Calculated properties

Ge
functional: LAK
theoretical band gap Eg: 0.31 eV

monoclinic Al2BN4Sc [Pm]
functional: HSE06
theoretical band gap Eg: 3.52 eV

tetragonal Al2GaN4Y [P-42m]
functional: HSE06@PBE
theoretical band gap Eg: 3.07 eV

hexagonal Al2Co3Ru3 [P-6m2]
functional: PBEsol
theoretical band gap Eg: 0.00 eV